Computed values

| crystal | case | functional | remark | entropy change of the reaction at 298 K and 1 bar [J/(mol K)] | ZPE correction to ΔH_rxn [kJ mol⁻¹] |
|---|---|---|---|---|---|
| oxidative addition of H2O to Rh(acac)(CO) to form RhH(acac)(OH)(CO) in the gas phase | acac: acetylacetonate | ωB97X-D3(BJ) | - | -150.9 | 4.1 |
| gas-phase abstraction Ru(C6H6)(chd) + Cl → Ru(cyclo[CH2CHCHCHCHCH])(C6H6) + HCl | chd: 1,3-cyclohexadiene | ωB97X-D3(BJ) | - | 28.2 | -18.5 |
| gas-phase abstraction Rh(C2H4)2(acac) + H → Rh(CH3C(O)CHC(CH2)O)(C2H4)2 + H2 | acac: acetylacetonate | ωB97X-D3(BJ) | - | 18.3 | -8.4 |
| gas-phase formation of WO2(C2H5)Cl and Zn(C2H5)Cl from WO2Cl2 and Zn(C2H5)2 via ligand exchange | - | ωB97X-D3(BJ) | - | 5.1 | 1.0 |
| gas-phase reaction Hf(N(CH3)2)4 + cyclo[CH2SiH2CH2SiH2] → Hf(CH2SiH2CH2SiH2N(CH3)2)(N(CH3)2)3 | second reactant: a molecular model of a carbosilane ring of two Si; surface modeled: a low-k organosilicate | ωB97X-D3(BJ) | the new group bends back onto the metal, which a surface may not allow | -213.6 | 12.6 |
| the gas-phase silylation TiCpCl3 + Si2H6 → Ti(SiH3)CpCl2 + SiH3Cl | - | ωB97X-D3(BJ) | - | -14.4 | 2.3 |
| silyl-transfer reaction AlF3 + SiHCl3 → Al(SiCl3)F2 + HF in the gas phase | - | ωB97X-D3(BJ) | - | -2.6 | -2.8 |
| the gas-phase abstraction SiH4 + Br → SiH3 + HBr | - | ωB97X-D3(BJ) | - | 36.0 | -10.3 |
| gas-phase reaction MoCl5 + Si(NH2)(OSiH3)3 → Mo(NHSi(OSiH3)3)Cl4 + HCl | second reactant: a molecular model of an amino group on oxide; surface modeled: silicon oxynitride | ωB97X-D3(BJ) | - | -67.4 | -7.7 |
| AlH(CH3)2 + CH3OH → Al(CH3O)(CH3)2 + H2 (gas-phase protonolysis) | - | ωB97X-D3(BJ) | - | -39.8 | -13.5 |
| gas-phase reaction between SiH2I2 and SiH2 yielding the insertion product SiH2ISiH2I | - | ωB97X-D3(BJ) | - | -156.1 | 15.0 |
| gas-phase reaction MoH2Cp2 + Si(OH)(NH2)3 → MoH(OSi(NH2)3)Cp2 + H2 | second reactant: a molecular model of a silanol on nitride; surface modeled: silicon nitride | ωB97X-D3(BJ) | - | -66.7 | -16.7 |
| gas-phase reaction of ScCl3 with (CH3)3CNH2 to form Sc((CH3)3CNH)Cl2 by proton transfer and HCl elimination | - | ωB97X-D3(BJ) | - | -24.3 | -14.5 |
| gas-phase reaction Si(CH3)2(N(CH3)2)2 + Si(NH2)4 → Si(CH3)2(NH2)(N(CH3)2) + Si(NH2)3(N(CH3)2) | second reactant: a molecular model of an amino group; surface modeled: silicon nitride | ωB97X-D3(BJ) | - | 21.4 | -0.7 |
| Al(CH3)2Cl + N2H4 → Al(NH2NH)(CH3)Cl + CH4 (gas-phase protonolysis) | - | ωB97X-D3(BJ) | - | -35.4 | -0.7 |
| the gas-phase ligand exchange SiH(N(CH3)2)3 + Al(CH3)3 → Si(CH3)(N(CH3)2)3 + AlH(CH3)2 | - | ωB97X-D3(BJ) | - | -3.3 | -1.0 |
| the gas-phase reaction Si(CH3)3(N(CH3)2) + SiH3OH → Si(CH3)3(OSiH3) + HN(CH3)2 | second reactant: a molecular model of a lone silanol, in its smallest model; surface modeled: silica | ωB97X-D3(BJ) | - | 11.4 | 4.5 |
| gas-phase reaction between RuO4 and HI yielding the addition product RuO3(OH)I | - | ωB97X-D3(BJ) | a species has a lower, rearranged form | -114.1 | 15.0 |
| gas-phase protolysis Rh(MeCp)(chd) + HCl → Rh(chd)Cl + MeCpH | MeCpH: 1-methylcyclopentadiene, chd: 1,3-cyclohexadiene | ωB97X-D3(BJ) | - | 51.9 | 8.0 |
| the gas-phase ligand exchange Rh(CH2CHCH2)(CO)2 + Zn(C2H5)2 → Rh(C2H5)(CO)2 + Zn(CH2CHCH2)(C2H5) | - | ωB97X-D3(BJ) | - | 13.8 | -4.5 |
| formation of Rh(NH2)2Cl(PF3)2 from RhCl(PF3)2 and N2H4 by gas-phase oxidative addition | - | ωB97X-D3(BJ) | a species has a lower, rearranged form; the path may end in a higher isomer of the product; a species is a high-lying triplet, not what would really form | -148.9 | -7.6 |
| the gas-phase insertion WCl5 + SiCl2 → W(SiCl3)Cl4 | - | ωB97X-D3(BJ) | - | -174.3 | 7.0 |
| the gas-phase reaction SiCl3(CH2CH2CH3) + cyclo[OSiH2OSiH2] → SiCl2(CH2CH2CH3)(OSiH2OSiH2Cl) | second reactant: a molecular model of a siloxane ring of two Si; surface modeled: silica | ωB97X-D3(BJ) | - | -147.0 | 4.4 |
| gas-phase addition MoO2(acac)2 + SiH4 → MoH(O)(SiH3O)(acac)2 | acac: acetylacetonate | ωB97X-D3(BJ) | - | -150.6 | 13.7 |
| gas-phase formation of MoOCl3I and AlClI2 from MoOCl4 and AlI3 via ligand exchange | - | ωB97X-D3(BJ) | - | 24.8 | -0.4 |
| the gas-phase ligand exchange GaF3 + AlCl3 → GaClF2 + AlCl2F | - | ωB97X-D3(BJ) | - | 17.6 | 0.4 |
| the gas-phase protolysis MoF5 + HCl → MoClF4 + HF | - | ωB97X-D3(BJ) | - | -8.8 | 5.5 |
| the gas-phase protolysis IrF6 + CH3CH(CH3)OH → Ir(CH3CH(CH3)O)F5 + HF | - | ωB97X-D3(BJ) | - | -9.4 | -8.0 |
| gas-phase abstraction pathway from SiCl4 + CH3 to SiCl3 + CH3Cl | - | ωB97X-D3(BJ) | - | 27.2 | 15.8 |
| gas-phase ligand exchange MoHCp(CO)3 + AlH3 → MoH2(CO)3 + AlH2Cp | - | ωB97X-D3(BJ) | a species has a lower, rearranged form | 50.8 | 0.9 |
| gas-phase formation of MoHI3 and BH2I from MoI4 and BH3 via ligand exchange | - | ωB97X-D3(BJ) | - | 39.3 | -0.4 |
| gas-phase reaction MoF6 + Si(NH2)(OSiH3)3 → Mo(NH2)F5 + SiF(OSiH3)3 | second reactant: a molecular model of an amino group on oxide; surface modeled: silicon oxynitride | ωB97X-D3(BJ) | - | 4.4 | 3.5 |